{"compound": "WCl5 precursor or reactant on a dried a-SiO2 film surface with strained, exposed Si and 1.4 free OH/nm²", "system": "adsorbed as the whole molecule, 0.69 per square nanometre", "method": "ωB97M-V//r2SCAN+rVV10", "remark": "the same calculation in r2SCAN+rVV10 missed its lab check; one small patch, and a learned potential made the glass; the surface is metastable, as it has a lower form; at best metastable, as a reacted form is lower in r2SCAN+rVV10; a bond of the surface opens", "adsorption energy (negative if bound) [eV]": -1.44}
{"compound": "BH3 on Si(100)(2×1) with a single OH and a single H on each dimer, the OH groups aligned on one side of the row", "system": "adsorbed as the whole molecule, 0.85 per square nanometre", "method": "HSE06-D3//r2SCAN+rVV10", "remark": "not checked against measurements; counts from the monomer, though the vapour can be largely dimers", "adsorption energy (negative if bound) [eV]": -1.19}